At the DFT-PBE level, monoclinic MgZnB4C4 [P2/m, no. 10] shows a mean bond length between the Zn site and its 14 nearest neighbours of 2.460 Å.